r2SCAN+rVV10 gives the band of the O-H stretch of OH bonded to Si (2 modes per cell) at the reacting site after the step La-O-H* + HfCl4 → La-O-HfCl3* + HCl (earlier: LaCp3 binds at O-H and loses Cp as CpH, then H2O replaces the grafted group's Cp with OH, releasing CpH (twice)) on α-cristobalite SiO2(101) with 4.9 single silanols per nm² (1.6 nm² cell) (remark: such values missed their lab check in r2SCAN+rVV10; the product may have lower forms) an intensity-weighted mean harmonic frequency of 3803 cm⁻¹, a Morse estimate of the anharmonic vibrational wave number of 3615 cm⁻¹ and a harmonic band position after H → D exchange of 2770 cm⁻¹.
r2SCAN+rVV10 gives the band of the symmetric Ru-N stretch of N bonded to two C and two Ru (mixed with the motion of the slab's own bonds; one mode per cell) at the reacting site before the step NMe2* → NMe* + CH3* (earlier: NMe2 is adsorbed alone) on bare Ru(0001) (1.0 nm² cell) (remark: such values missed their lab check in r2SCAN+rVV10) a harmonic vibrational frequency of 319 cm⁻¹ and a harmonic band position after H → D exchange of 295 cm⁻¹.
rev-vdW-DF2 predicts that the band of the Ge-H stretch of GeH bonded to Ge and two Si (one mode per cell) at the reacting site after the step BH3(g) → BH2* + H* (at two bonded surface atoms (bare Ge and bare Ge)) on otherwise H-covered Si(110) (1.3 nm² cell) (remark: the product may have lower forms) has a harmonic vibrational frequency of 1976 cm⁻¹.
r2SCAN+rVV10 gives the band of the Ge-O stretch of O bonded to Ge and Mo (one mode per cell) at the reacting site before the step MoO2Cl* → MoO2* + Cl* (earlier: MoO2Cl2 dissociates at its bond to Cl) on pristine Ge(100) in the p(2×2) asymmetric-dimer structure (1.3 nm² per periodic cell) a harmonic vibrational frequency of 490 cm⁻¹.
rev-vdW-DF2 gives the band of the wag of NH2 bonded to Hf (mixed with the torsion of NH2 bonded to Hf; the lower in wavenumber of 2 such; one mode per cell) at the reacting site after the step N-Hf(NH2)(NMe2)2* + NH3 → N-Hf(NH2)2(NMe2)* + HNMe2 (earlier: Hf(NMe2)4 binds at N-H and loses NMe2 as HNMe2, then NH3 replaces the grafted group's NMe2 with NH2, releasing HNMe2) on β-Si3N4(0001) with 6.0 NH2 and 6.0 NH per nm² (1.5 nm² cell) (remark: such values missed their lab check in r2SCAN+rVV10; the product may have lower forms; less sure, as it couples to atoms that were held) a harmonic vibrational frequency of 373 cm⁻¹.
r2SCAN+rVV10 gives the band of the O-H stretch of OH bonded to Ga (the lower in wavenumber of 2 such; one mode per cell) at the reacting site after the step O-GaMe2* + H2O → O-GaMe(OH)* + CH4 (earlier: GaMe3 binds at O-H and loses Me as CH4) on a-InGaZnO4 (6.9 OH/nm²) (1.2 nm² per periodic cell) (remark: such values missed their lab check in r2SCAN+rVV10; one small patch, and a learned potential made the glass; the product may have lower forms) a harmonic vibrational frequency of 3720 cm⁻¹, a Morse estimate of the anharmonic vibrational wave number of 3530 cm⁻¹ and a harmonic band position after H → D exchange of 2707 cm⁻¹.